## MoZn4 (Im-3m)
PBEsol results
volume per atom: 20.2 Å^3/atom

## AsSAt (P21/m, No. 11)
LDA results
volume per atom: 28.9 Å^3/atom